DFT results

Formula; Symmetry; Theory; Result; experimental value
wittichenite-type Cu3SbS3; -; DFT-r2SCAN; heat of formation -0.3 eV per atom; Cu3SbS3 (phase not stated): formation enthalpy = -189.3 kJ/mol (298 K, EMF)
Ba2B2O5; P2_1; DFT-r2SCAN; calculated electronic band gap 4.7 eV; -
MgGa2Si(BO3)4; R-3; DFT-r2SCAN; V/N 9 Å^3/atom; -
W2SiS6; P2; r²SCAN+rVV10; heat of formation -0.8 eV per atom; -